Computed values

SrTiO$_3$ (#74), -2.4% biaxial (001) strain at constant perpendicular cell length | MACE-MPA-0 (machine-learned potential) | strain energy E$_s$: 18.68 meV atom⁻¹ | mean biaxial stress (tension positive): -10.66 GPa
pre-perovskite PbTiO$_3$ (#87), biaxially strained by +0.75% in the (001) plane | PBE | strain energy E$_s$: 0.395 meV atom⁻¹ | mean biaxial stress (tension positive): 0.562 GPa
Sc5InN6 (P2/m), -2% uniaxial strain along [010] | MACE-MPA-0 (machine-learned potential) | strain energy E$_s$: 5.580 meV atom⁻¹ | σ$_{uniaxial}$ (tensile > 0): -7.771 GPa
K$_4$Ag$_2$AsBi (#38), biaxially strained by +1.5% in the (001) plane | PBEsol | strain energy E$_s$: 1.239 meV atom⁻¹ | mean biaxial stress (tension positive): 0.413 GPa
ordered ZnS$_{0.6}$Se$_{0.4}$ (#160), biaxially strained by -1.5% in the (10$\bar{1}$0) plane | MACE-MPA-0 (machine-learned potential) | strain energy E$_s$: 3.541 meV atom⁻¹ | mean biaxial stress (tension positive): -1.760 GPa
ordered Ge$_{1.5}$Si$_{1.5}$N$_4$ (#6), +1.5% biaxial (100) strain at constant perpendicular cell length | PET-OMat-S (machine-learned potential) | strain energy E$_s$: 7.519 meV atom⁻¹ | mean biaxial stress (tension positive): 6.713 GPa
HfZrSe4, sheet, -2.4% uniaxial strain in its plane, at right angles to a shortest lattice vector | PBEsol | strain energy E$_s$: 5.166 meV atom⁻¹ | uniaxial stress (tension positive): -1.662 N/m
Hf$_2$ZrNbO$_8$ (#25), [100] axis strained uniaxially by +0.75% | SevenNet-l3i5 (machine-learned potential) | strain energy E$_s$: 0.374 meV atom⁻¹ | σ$_{uniaxial}$ (tensile > 0): 1.407 GPa
CuAu-ordered InGaSb2 (P-4m2), +0.5% biaxial strain in the (001) plane | LDA | strain energy E$_s$: 0.208 meV atom⁻¹ | mean biaxial stress (tension positive): 0.362 GPa
ordered Ge$_{0.5}$Si$_{1.5}$C$_3$ (#8), biaxially strained by +2.4% in the (010) plane | CHGNet 0.3.0 (machine-learned potential) (remark: doubtful: it relaxed to a cell whose proportions differ from the given one's by over 8%) | strain energy E$_s$: 16.61 meV atom⁻¹ | mean biaxial stress (tension positive): 10.89 GPa
TaNb$_2$VO$_{10}$ (#6), [100] axis strained uniaxially by -0.5% | PBEsol | strain energy E$_s$: 0.303 meV atom⁻¹ | σ$_{uniaxial}$ (tensile > 0): -1.138 GPa
MoTaAs3 (C2/m), +0.5% uniaxial strain along [100] | PET-MAD-S 1.6 (machine-learned potential) | strain energy E$_s$: 0.169 meV atom⁻¹ | σ$_{uniaxial}$ (tensile > 0): 0.587 GPa
TiO$_2$-II, biaxially strained by +1.2% in the (010) plane | Buckingham (force field) | strain energy E$_s$: 3.364 meV atom⁻¹ | mean biaxial stress (tension positive): 4.440 GPa
WS$_2$, sheet, under an in-plane biaxial strain of +0.75% | Stillinger-Weber (force field) | strain energy E$_s$: 1.475 meV atom⁻¹ | mean in-plane 2D stress (positive = tensile): 1.115 N/m
wurtzite AlSb (P63mc), +2% biaxial strain in the (10-10) plane, other dimensions held | PBEsol | strain energy E$_s$: 8.507 meV atom⁻¹ | mean biaxial stress (tension positive): 2.408 GPa
ordered W$_{0.5}$Mo$_{0.5}$STe (#156), +4.5% [1$\bar{1}$00]/[0001] shear strain | PET-OMat-S+D3(BJ) (machine-learned potential) | strain energy E$_s$: 2.379 meV atom⁻¹ | τ$_{shear}$: 0.774 GPa